At the r2SCAN+rVV10//rev-vdW-DF2 level, C2H6* → C2H5* + H* on N/Ti-terminated TiN(100) (remark: the same calculation in rev-vdW-DF2 missed its lab check) shows a barrier height from the adsorbed reactant to the transition state of 1.42 eV and an apparent activation energy relative to the gas-phase reactant of 1.10 eV. According to r2SCAN+rVV10//rev-vdW-DF2, COOH* → CO2* + H* on Al/Rh-terminated RhAl(110) (remark: the same calculation in rev-vdW-DF2 missed its lab check) has a barrier height from the adsorbed reactant to the transition state of 1.27 eV. According to rev-vdW-DF2, CH3NCH(ads) → CH3N(ads) + CH(ads) on Al3Ta(110) with Al termination (remark: this method missed its lab check) has a barrier height from the adsorbed reactant to the transition state of 0.98 eV. According to RPBE//rev-vdW-DF2, the surface reaction N(CH3)2_ads → CH3NCH2_ads + H_ads on single-crystal Mo(321) has a barrier height from the adsorbed reactant to the transition state of 0.57 eV. According to r2SCAN+rVV10//rev-vdW-DF2, CH2NH2* → CHNH2* + H* on Ni/Si-terminated NiSi(111) (remark: the same calculation in rev-vdW-DF2 missed its lab check) has a barrier height from the adsorbed reactant to the transition state of 1.41 eV. At the optB88-vdW//rev-vdW-DF2 level, splitting of CHCCHCCCHCO* into co-products CHCCHCCCH* and CO* on the (10-11) face of ruthenium (remark: the same calculation in rev-vdW-DF2 missed its lab check) shows a barrier height from the adsorbed reactant to the transition state of 0.96 eV. According to rev-vdW-DF2, scission of SiHI* into SiI* and H* on Si-terminated MnP-type RhSi(011) (cell axes ordered b < a < c) (remark: this method missed its lab check) has a barrier height from the adsorbed reactant to the transition state of 0.30 eV. At the optB88-vdW//rev-vdW-DF2 level, scission of CH3O* into HCHO* and H* on γ-TiAl(110) terminated by Al (remark: the same calculation in rev-vdW-DF2 missed its lab check) shows a barrier height from the adsorbed reactant to the transition state of 1.45 eV. At the RPBE//rev-vdW-DF2 level, the BC(a) → B(a) + C(a) bond-breaking step on the Rh(211) slab shows a barrier height from the adsorbed reactant to the transition state of 0.46 eV. According to RPBE//rev-vdW-DF2, the reaction B2* → 2 B* on Al/Co-terminated CoAl(110) (remark: the surface itself rearranges; the saddle has no imaginary mode on a rigid slab; the top lies below the separated reactants or products) has a barrier height from the adsorbed reactant to the transition state of -0.09 eV. According to RPBE//rev-vdW-DF2, the reaction HCN* → CN* + H* on Mo/N-terminated β-Mo2N(001) has a barrier height from the adsorbed reactant to the transition state of 0.28 eV and an apparent activation energy relative to the gas-phase reactant of -1.23 eV. According to optB88-vdW//rev-vdW-DF2, the HF_ads → F_ads + H_ads step on Si-terminated TiSi2(111) with the C54 structure (remark: the same calculation in rev-vdW-DF2 missed its lab check) has a barrier height from the adsorbed reactant to the transition state of 0.28 eV and an apparent activation energy relative to the gas-phase reactant of 0.06 eV. According to r2SCAN+rVV10//rev-vdW-DF2, the reaction C2H2* → CHC* + H* on Hf/N-terminated HfN(100) (remark: the same calculation in rev-vdW-DF2 missed its lab check; the program warned about an electronic state) has a barrier height from the adsorbed reactant to the transition state of 0.96 eV. At the optB88-vdW//rev-vdW-DF2 level, the reaction ring-C6* → chain-C6* on Ru/Si-terminated CsCl-type RuSi(110) (chain-C6: a chain of bare carbon atoms, ring-C6: a ring of bare carbon atoms) (remark: the same calculation in rev-vdW-DF2 missed its lab check; the surface itself rearranges) shows a barrier height from the adsorbed reactant to the transition state of 1.90 eV. According to rev-vdW-DF2, the reaction ZnF* → Zn* + F* on Ir(111) (remark: this method missed its lab check) has a barrier height from the adsorbed reactant to the transition state of 0.79 eV. At the r2SCAN+rVV10//rev-vdW-DF2 level, the reaction SiF* → F* + Si* on Si-terminated Mo5Si3(110) (remark: the same calculation in rev-vdW-DF2 missed its lab check; the saddle has no imaginary mode on a rigid slab) shows a barrier height from the adsorbed reactant to the transition state of 1.30 eV. According to RPBE//rev-vdW-DF2, the reaction CH2CH* → CH2C* + H* on Si-terminated NbSi2(10-12) (remark: the barrier may be far too high, as the path may not begin at the reactant's lowest pose) has a barrier height from the adsorbed reactant to the transition state of 0.95 eV. At the rev-vdW-DF2 level, CH3CH2CH2CH2(ads) → CH3CH2CH2CH(ads) + H(ads) on Si-terminated Mo3Si(110) (remark: this method missed its lab check) shows a barrier height from the adsorbed reactant to the transition state of 0.99 eV. At the RPBE//rev-vdW-DF2 level, the reaction cyclo[C(CH3)(SiH3)CHCHCHCH]* → (MeCp)* + SiH3* on Sc/Si-terminated ScSi(010) (axes c < a < b) (remark: the program warned about an electronic state; it probably has a faster way to split) shows a barrier height from the adsorbed reactant to the transition state of 0.36 eV and an apparent activation energy relative to the gas-phase reactant of -0.38 eV. According to RPBE//rev-vdW-DF2, Al(CH2CHCH2)I* dissociation into AlI* and CH2CHCH2* on the Al/Ni-terminated NiAl(110) surface (remark: the saddle has no imaginary mode on a rigid slab) has a barrier height from the adsorbed reactant to the transition state of 0.61 eV. According to rev-vdW-DF2, the reaction EtCpH* → (EtCp)* + H* on Co(0001) (EtCpH: 1-ethylcyclopentadiene) (remark: this method missed its lab check) has a barrier height from the adsorbed reactant to the transition state of 0.26 eV and an apparent activation energy relative to the gas-phase reactant of -1.51 eV. According to optB88-vdW//rev-vdW-DF2, SiBr3Cl(ads) → SiBr3(ads) + Cl(ads) on Si-terminated TaSi2(10-12) (remark: the same calculation in rev-vdW-DF2 missed its lab check; only an estimate, as no saddle converged) has a barrier height from the adsorbed reactant to the transition state of 0.69 eV and an apparent activation energy relative to the gas-phase reactant of 0.06 eV. According to r2SCAN+rVV10//rev-vdW-DF2, the reaction SiH2SiH2* → 2 SiH2* on Mo/Si-terminated tetragonal MoSi2(110) (remark: the same calculation in rev-vdW-DF2 missed its lab check) has a barrier height from the adsorbed reactant to the transition state of 0.51 eV. At the r2SCAN+rVV10//rev-vdW-DF2 level, CH3NC(CH3)NCH* → CH3NC(CH3)NC* + H* on Co/Si-terminated CoSi(100) (remark: the same calculation in rev-vdW-DF2 missed its lab check; the saddle has no imaginary mode on a rigid slab; a much lower path may exist; the slab's lower magnetic state isn't used) shows a barrier height from the adsorbed reactant to the transition state of 1.09 eV. According to optB88-vdW//rev-vdW-DF2, the reaction CHCHCHCHC* → CHCCHCHC* + H* on Al-terminated θ-CuAl2(001) (remark: the same calculation in rev-vdW-DF2 missed its lab check) has a barrier height from the adsorbed reactant to the transition state of 0.71 eV. According to optB88-vdW//rev-vdW-DF2, W(CO)5(a) → W(CO)4(a) + CO(a) at the Si-terminated WSi2(112) surface, tetragonal polymorph (remark: the same calculation in rev-vdW-DF2 missed its lab check) has a barrier height from the adsorbed reactant to the transition state of 0.68 eV. According to RPBE//rev-vdW-DF2, SiF3N(CH3)2(ads) → N(CH3)2(ads) + SiF3(ads) on IrSi(011) with Si termination, axes b < a < c (remark: the reactant is unbound in this method, so this means little) has a barrier height from the adsorbed reactant to the transition state of 0.40 eV. According to rev-vdW-DF2, the reaction AlH(Me-amd)* → AlH* + Me-amd* on Al-terminated RuAl(100) (Me-amd: N,N'-dimethylacetamidinate) (remark: this method missed its lab check) has a barrier height from the adsorbed reactant to the transition state of 0.19 eV. According to r2SCAN+rVV10//rev-vdW-DF2, the reaction ScCp2* → Sc(Cp)* + (Cp)* on Al/Sc-terminated Al3Sc(111) (remark: the same calculation in rev-vdW-DF2 missed its lab check) has a barrier height from the adsorbed reactant to the transition state of 0.66 eV. At the r2SCAN+rVV10//rev-vdW-DF2 level, the surface reaction CF2C(O)CHC(CF3)O_ads → CF2C(O)CHC(CF2)O_ads + F_ads on single-crystal Cu(111) (remark: the same calculation in rev-vdW-DF2 missed its lab check) shows a barrier height from the adsorbed reactant to the transition state of 0.84 eV. At the RPBE//rev-vdW-DF2 level, the reaction CH2CO* → CHCO* + H* on W(110) shows a barrier height from the adsorbed reactant to the transition state of 0.49 eV and an apparent activation energy relative to the gas-phase reactant of -1.53 eV. At the RPBE//rev-vdW-DF2 level, CH2C(CH2)NH2(ads) → CH2C(CH2)NH(ads) + H(ads) on Ni-terminated δ-Ni2Si(100) (axes b < a < c) shows a barrier height from the adsorbed reactant to the transition state of 1.36 eV.